{"formula": "VZrO4", "sg": "No. 13", "xc": "r2SCAN (on a learned potential's structures, which DFT didn't relax again where its forces were small, with any size correction from that potential's own relaxations)", "diffusion barrier of interstitial copper along the most favourable path [eV]": 0.501}
{"formula": "calcium metasilicate-walstromite", "xc": "r2SCAN (on a learned potential's structures, which DFT didn't relax again where its forces were small, with any size correction from that potential's own relaxations)", "diffusion barrier of interstitial copper along the most favourable path [eV]": 0.859}
{"formula": "lanthanum stannate", "sg": "No. 227", "case": "ion: Cu, by: interstitial, directions: 1", "xc": "r2SCAN (on a learned potential's structures, which DFT didn't relax again where its forces were small, with any size correction from that potential's own relaxations)", "diffusion barrier of interstitial copper along the most favourable path [eV]": 1.63}
{"formula": "V3MoO6", "sg": "R3", "xc": "r2SCAN (on a learned potential's structures, which DFT didn't relax again where its forces were small, with any size correction from that potential's own relaxations)", "diffusion barrier of interstitial copper along the most favourable path [eV]": 2.404}
{"formula": "CoLaB5O10", "sg": "No. 14", "xc": "r2SCAN+U (on a learned potential's structures, which DFT didn't relax again where its forces were small, with any size correction from that potential's own relaxations)", "diffusion barrier of interstitial copper along the most favourable path [eV]": 1.363}
{"formula": "hexagonal gadolinium indate", "xc": "r2SCAN (on a learned potential's structures, which DFT didn't relax again where its forces were small, with any size correction from that potential's own relaxations)", "diffusion barrier of interstitial copper along the most favourable path [eV]": 0.543}
{"formula": "TaMo2O6", "sg": "P42/mnm", "xc": "r2SCAN (on a learned potential's structures, which DFT didn't relax again where its forces were small, with any size correction from that potential's own relaxations)", "diffusion barrier of interstitial copper along the most favourable path [eV]": 0.726}
{"formula": "OsCa3LiO6", "sg": "No. 167", "xc": "r2SCAN (on a learned potential's structures, which DFT didn't relax again where its forces were small, with any size correction from that potential's own relaxations)", "diffusion barrier of interstitial copper along the most favourable path [eV]": 0.666}
{"formula": "aluminum tantalate", "sg": "No. 12", "case": "ion: Cu, by: interstitial, directions: 1", "xc": "r2SCAN (on a learned potential's structures, which DFT didn't relax again where its forces were small, with any size correction from that potential's own relaxations)", "diffusion barrier of interstitial copper along the most favourable path [eV]": 0.46}
{"formula": "potassium ditellurite", "sg": "No. 14", "xc": "r2SCAN (on a learned potential's structures, which DFT didn't relax again where its forces were small, with any size correction from that potential's own relaxations)", "diffusion barrier of interstitial copper along the most favourable path [eV]": 0.204}
{"formula": "perovskite RhSmO3", "xc": "r2SCAN (on a learned potential's structures, which DFT didn't relax again where its forces were small, with any size correction from that potential's own relaxations)", "diffusion barrier of interstitial copper along the most favourable path [eV]": 0.709}
{"formula": "cubic strontium titanate", "xc": "r2SCAN (on a learned potential's structures, which DFT didn't relax again where its forces were small, with any size correction from that potential's own relaxations)", "diffusion barrier of interstitial copper along the most favourable path [eV]": 1.136}
{"formula": "GGG (gadolinium gallium garnet)", "xc": "r2SCAN (on a learned potential's structures, which DFT didn't relax again where its forces were small, with any size correction from that potential's own relaxations)", "diffusion barrier of interstitial copper along the most favourable path [eV]": 0.273}
{"formula": "sodium trivanadate", "sg": "No. 11", "xc": "r2SCAN (on a learned potential's structures, which DFT didn't relax again where its forces were small, with any size correction from that potential's own relaxations)", "remark": "here with no correction for the supercell's size", "diffusion barrier of interstitial copper along the most favourable path [eV]": 0.117}
{"formula": "ordered Ga0.25Al1.75O3", "sg": "No. 148", "xc": "r2SCAN (on a learned potential's structures, which DFT didn't relax again where its forces were small, with any size correction from that potential's own relaxations)", "diffusion barrier of interstitial copper along the most favourable path [eV]": 1.691}
{"formula": "strontium metasilicate", "sg": "No. 2", "xc": "r2SCAN (on a learned potential's structures, which DFT didn't relax again where its forces were small, with any size correction from that potential's own relaxations)", "diffusion barrier of interstitial copper along the most favourable path [eV]": 0.789}